When monoclinic Ca2ZnSi (P2_1/m) is calculated with r2SCAN, the average atomic basin volume of calcium from Bader analysis is 15.7 Å^3, the average atomic basin volume of zinc from Bader analysis is 30.0 Å^3 and the average atomic basin volume of silicon from Bader analysis is 37.4 Å^3.
When Ba2IrPd3Sn4 (P-4m2) is calculated with r2SCAN, the interband contribution to ε2 at 3 eV is 5.8 and the interband contribution to ε2 at 5 eV is 6.9.
We ran r2SCAN on hexagonal MgHf4GaC2 (P-6m2) and found that its Vzz(Mg) is -2.70 ×10²¹ V/m², its asymmetry parameter η of the Mg EFG tensor is 0.00, its magnitude of e²qQ/h at the Mg site is 13.0 MHz, its max. NQR freq. (Mg) is 3.89 MHz, its Vzz(Ga) is -17.1 ×10²¹ V/m² and its asymmetry parameter η of the Ga EFG tensor is 0.00.
When cubic Hf6Pd7Al16 (Fm-3m) is calculated with r2SCAN, the number of electrons in occupied 5d states per Hf atom is 3.1, the barycentre of the filled part of the Hf 5d band referenced to the Fermi energy is -1.95 eV, the number of electrons in occupied 4d states per Pd atom is 9.3, the barycentre of the filled part of the Pd 4d band referenced to the Fermi energy is -4.61 eV, the number of electrons in occupied 3p states per Al atom is 2.3 and the barycentre of the filled part of the Al 3p band referenced to the Fermi energy is -3.95 eV.
We ran r2SCAN on the 99Ru Mössbauer spectrum of LaRuSn (C2/m) and found that its Ru isomer shift δ (vs. Ru metal) is -0.41 mm/s, its quadrupolar coupling constant at the Ru nucleus is 1.28 mm/s, its Vzz(Ru) is 16.5 ×10²¹ V/m² and its asymmetry parameter η of the Ru EFG tensor is 0.53.
When monoclinic BiMnO3 (C2/c) is calculated with r2SCAN+U, the ⟨q_Bader⟩(Bi) is 1.93 e, the ⟨q_Bader⟩(Mn) is 1.82 e and the ⟨q_Bader⟩(O) is -1.25 e.
When monoclinic Y4AlTeSe2 (P2/m) is calculated with r2SCAN+rVV10, the calculated bandgap energy is 0.00 eV.
We ran r2SCAN on orthorhombic WFePt2 (Pmmm) and found that its density of states at the Fermi level with spin-orbit coupling is 0.54 per eV per atom and its cohesive energy Ec including the spin-orbit interaction is 5.85 eV/atom.
We ran r2SCAN on tetragonal Hf3Pd12Zn (P4/mmm) and found that its average interband ε₂ between 800 and 2500 nm is 16.
When tetragonal Ge5SbTe4 (I4/mmm) is calculated with r2SCAN+rVV10, the ΔEf is 0.03 eV/atom.
We ran r2SCAN+rVV10 on monoclinic RbAlP2Se7 (C2) and found that its conduction-band effective mass is 0.64 mₑ.
We ran r2SCAN+U on CaV4O9 (P4/n) and found that its Weiss temperature θW is -6.5 K.
When tetragonal Pd3Pt12Ga (P4/mmm) is calculated with r2SCAN, the shear modulus is 61.4 GPa, the modulus of elasticity is 170 GPa, the Poisson's ratio (μ) is 0.39, the ρ is 18.8 g/cm3, the bulk modulus of elasticity is 247 GPa and the AU is 0.45.
When Tl2CdPuSe4 (P2/m) is calculated with r2SCAN+rVV10, the ΔEf is -0.95 eV/atom.
We ran r2SCAN on 12442-type KCa2Fe4As4F2 and found that its shear modulus is 30.6 GPa, its modulus of elasticity is 76.8 GPa, its Poisson's ratio (μ) is 0.25, its ρ is 4.73 g/cm3, its bulk modulus of elasticity is 50.8 GPa and its AU is 0.26.
When Rb2LaCeTe4 (P2/m) is calculated with r2SCAN+rVV10, the shortest Ce–Te bond length is 3.22 Å, the shortest La–Te bond length is 3.24 Å and the shortest Rb–Te bond length is 3.64 Å.
When tetragonal FrLiS (P4/nmm) is calculated with r2SCAN+rVV10, the me* in the ab plane is 0.36 mₑ and the conduction-band effective mass along c is 0.57 mₑ.
We ran r2SCAN on orthorhombic CaAuZn4 (Cmcm) and found that its interband contribution to ε2 at 0.5 eV is 148, its interband contribution to ε2 at 0.75 eV is 72, its interband contribution to ε2 at 1 eV is 43, its interband contribution to ε2 at 1.25 eV is 33, its interband contribution to ε2 at 1.5 eV is 24 and its interband contribution to ε2 at 2 eV is 13.
When orthorhombic SnCO3 (Pnma) is calculated with r2SCAN+rVV10, the ΔEf is -1.41 eV/atom.
We ran r2SCAN on LaMn4Sn6 (I-42m) and found that its density of electronic states at εF is 0.67 per eV per atom.
When Ba2Sr2Fe4O11 (Cmmm) is calculated with r2SCAN+U (remark: metallic, and in good metals electrons carry most of the heat), the bulk-to-shear modulus ratio is 1.66, the speed of sound (longitudinal) is 6.54 km/s, the shear wave velocity is 3.78 km/s, the vm is 4.20 km/s, the θ_Debye is 535 K and the κ_min is 1.4 W/(m K).
We ran r2SCAN+rVV10 on NdSb2 (Cmce) and found that its density of states at the Fermi level with spin-orbit coupling is 0.22 per eV per atom.
We ran r2SCAN+rVV10 on tetragonal CsTl2ZnCl5 (I4/mcm) and found that its shortest Zn–Cl bond length is 2.26 Å, its shortest Tl–Cl bond length is 3.17 Å and its shortest Cs–Cl bond length is 3.55 Å.
We ran r2SCAN+rVV10 on In3Bi (I4/mmm) and found that its optical reflectivity R at 450 nm is 81 %, its optical reflectivity R at 550 nm is 78 %, its optical reflectivity R at 633 nm is 81 % and its optical reflectivity R at 650 nm is 82 %.